DFT results

crystal	case	method	remark	result
amorphous InGaZnO4 of low density (5.24 g/cm³)	Ga atom (bonded to 4 O; 3.15 Å from the defect) at an O vacancy holding one H (charge -1; as H on metal; the missing O was bonded to 2 In and 1 Ga; nearest metals Ga at 1.8 Å, In at 2.2 Å, In at 2.5 Å, Ga at 3.2 Å and In at 3.5 Å)	r²SCAN	such values missed their lab check; a learned potential made the glass; metals trap two of the electrons, and in HSE06 such forms are almost never as stable as charge +1; includes a lasting rearrangement of the glass	C_Q (e²qQ/h) of ⁷¹Ga -17.2 MHz; asymmetry parameter η of the electric field gradient tensor 0.22
amorphous-phase Ga2O3	Ga atom (with a share of the trapped electrons; neighbours O at 1.89, 1.91 and 1.93 Å; nearest metal Ga at 2.37 Å; 3.17 Å from the defect) at interstitial H (charge -1; as a hydroxyl; nearest metals Ga at 2.4 Å, Ga at 2.7 Å, Ga at 2.8 Å, Ga at 2.9 Å and Ga at 3.1 Å)	HSE06 on r2SCAN geometries	such values missed their lab check; a learned potential made the glass; metals trap two of the electrons, and in HSE06 such forms are almost never as stable as charge +1	C_Q (e²qQ/h) of ⁷¹Ga -28.8 MHz; asymmetry parameter η of the electric field gradient tensor 0.31
amorphous phase of In-Ga-Zn-O with 1:3:2 cation stoichiometry	Ga atom (bonded to 4 O at 1.83 to 1.87 Å), defect-free, melt-quenched sample 4	LAK on r2SCAN geometries	such values missed their lab check; a learned potential made the glass	C_Q (e²qQ/h) of ⁷¹Ga -12.6 MHz